According to LDA, LiCdBN$_2$ (I$\bar{4}$m2, #119) (on the lattice of LiMgBN2) has a mean electron effective mass of 0.48 electron masses. According to PBEsol, HfVO$_4$ (P4/nmm, #129) has a net magnetic moment of 0.17 μB per atom. According to rMS-RPBEl, Hf3Zr3PtSb2 (P-62m) (+0.5% biaxial strain in the (11-20) plane) has a density of states within about 0.2 eV of the Fermi level of 0.624 states/eV per atom. According to r2SCAN, Mg$_2$LaBiO$_6$ (R3, #146) (R3 order with 50% unlike pairs) has an energy relative to the R3 order with 100% unlike pairs of 72.86 meV/atom. According to PBEsol+D3(BJ), Ca2Al2S5 (P-3m1) has a theoretical smallest direct gap of 1.690 eV. According to AM05, Ag3Ge (P63/mmc) (remark: doubtful: it includes the strain energy of another functional's geometry) has a formation energy of 0.05 eV per atom. At the SevenNet-0 (machine-learned potential) level, NiRu$_7$ (Fm$\bar{3}$m, #225) shows a formation energy of 0.10 eV per atom. At the HSE06 level, Au$_4$AlGa$_3$O$_8$ (P1, #1) shows a theoretical band gap of 1.05 eV.